DFT results

initially bare monoclinic HfO2(-111), then modified (O replaced by 2 Cl: 1.5 per nm²), recoil ejection of HfCl from the surface, kick along the outward normal to the group HfCl as a whole with ligands that it shared with its neighbours, which has 6 Hf-O, 1 Hf-Cl and 1 Cl-Hf bonds to the surface and whose Hf lies 2.49 Å below the highest atom, 1.31 nm² cell at 0 K, one trajectory after a recoil of 24.13 eV, the departing fragment being the kicked atoms with any ligands that hung on them, less any that have broken away
functional: r2SCAN molecular dynamics
E<sub>⊥</sub> of the departing fragment at 12.79 fs: 21.92 eV
E<sub>⊥</sub> of the departing fragment at 23.01 fs: 19.47 eV
E<sub>⊥</sub> of the departing fragment at 35.84 fs: 16.69 eV
E<sub>⊥</sub> of the departing fragment at 49.49 fs: 14.16 eV
E<sub>⊥</sub> of the departing fragment at 64.42 fs: 12.14 eV
E<sub>⊥</sub> of the departing fragment at 79.08 fs: 10.40 eV